[DFT (PBE)] WC-type NbN(11-20), 10.3 Å thick layer (remark: doubtful: it includes the strain energy of another functional's geometry): specific surface energy = 2.87 J m⁻²